Compound & Symmetry & System & Method & Remark & Integrated spin magnetization in the atom's Voronoi volume [electrons] \\
\hline
monoclinic HfO2 & P21/c & Ni on Hf's site, charge +1, spin 1/2, about C1 symmetry, nucleus: Ni with 6 O at 1.84 to 2.06 Å, part of the defect, 1.95 Å from the atom with the most spin & DD-PBE0 on HSE06 geometries & a lower, rearranged state exists; the ground state is unsure & -0.036 \\
diamond cubic Si & - & Al–Al defect pair (Al_Si–Al_Si), charge -1, spin 1/2, about D3d symmetry, nucleus: Si with 4 Si at 2.36 Å, 4.37 Å from the atom with the most spin, mean of 6 alike & r2SCAN on HSE06 geometries & - & -0.001 \\